DFT results

When interstitial H at the Si-terminated CoSi₂(111)–N-terminated WC-type TaN(0001) coincidence boundary (one solute per 0.86 nm² of interface, lattice-matched at 7:12 surface cells with a 10.9° twist, mismatch strain of -2.2% and -2.2% taken up by TaN) is calculated with r2SCAN (remark: not checked against measurements; an idealized interface, with no sites tried inside the TaN; a lower structure may exist; the clean interface may be only metastable; the conductor would break within itself first; the fracture surfaces are metastable), the ΔE_FS of an interstitial solute, bulk CoSi₂ site to CoSi₂ fracture surface (negative if bound) is -1.45 eV.
When interstitial N at the coincidence interface of Si-terminated CoSi2(111) with bcc Ta(110) (1.22 nm² of interface per solute atom, supercell with 5:8 surface cells, rotation angle 24.7°, in-plane strains in Ta of 0.5% and -1.5%) is calculated with r2SCAN (remark: not checked against measurements; an idealized interface, with no sites tried inside the Ta; the conductor would break within itself first), the ΔE_FS of an interstitial solute, bulk CoSi₂ site to CoSi₂ fracture surface (negative if bound) is -1.32 eV.
We ran r²SCAN+rVV10 on interstitial N at the coincidence interface of Si-terminated CoSi2(111) with two sheets of graphene (area per solute 1.10 nm², commensurate at 3:7 surface cells, twist angle of 10.9°, in-plane strains of 0.1% and 0.1% in the graphene) (remark: not checked against measurements; an idealized interface, with no sites tried inside the graphene) and found that its ΔE_FS of an interstitial solute, bulk CoSi₂ site to CoSi₂ fracture surface (negative if bound) is -1.15 eV.